Formula & Space group & Case & Functional & Remark & Result \\
\hline
zirconium titanium carbide ZrTi5C6 & P-3m1, No. 164 & neutral Ti-site vacancy (site 3 of 3), 48-atom cell & optB88-vdW & doubtful: the cell's symmetry or starting geometry may have kept it from a lower structure & DOS within ~0.4 eV of EF 0.248 states/eV per atom \\
Cs2UI2Br4 & I4/mmm, No. 139 & - & GGA-PBEsol & - & net spin moment 0.22 μ_B/atom \\